* IrO2 in P42/mnm: DFT-PBEsol mean density of states in a window of roughly ±0.2 eV centred on EF 0.468 states/eV per atom